Formula  Space group  System  Theory  Remark  Mean nearest-neighbor separation [Å]  Distance between the top and bottom atomic planes of the slab [Å]  Minimum atomic pair distance r_min [Å]
(100)-oriented monoclinic Sc4TiO4Se4 surface  C2/m, #12  13.1 Å slab  r²SCAN  -  2.222  11.91  1.861
(100)-oriented monoclinic Fe6Ga2Al surface  C2/m, #12  7.9 Å slab  r²SCAN  doubtful: the cells may differ in a second way, such as a distortion that only some of them made, so their differences needn't come from the stated change  2.493  6.543  2.436
(110)-oriented tetragonal Mn4FePtNi4 surface  P4/m, #83  4.7 Å slab  PBEsol  -  2.417  3.719  2.318
(100)-oriented orthorhombic MgSn2Sb2 surface  Cmc21, #36  9.5 Å slab  r²SCAN  -  2.900  7.168  2.775
(101)-oriented tetragonal TaCu surface  P4/nmm, #129  10.4 Å slab  r²SCAN  -  2.594  9.420  2.449
(110)-oriented tetragonal Sc4ZrRh5 surface  P4/mmm, #123  9.1 Å slab  r²SCAN  -  2.709  7.078  2.619
(110)-oriented tetragonal MoMn2Ga surface  P4/mmm, #123  4.2 Å slab  r²SCAN  doubtful  2.615  2.767  2.586
CsKCd2Sb2  P-3m1  (11-20) surface, 4.8 Å film  r²SCAN  -  3.153  5.128  2.800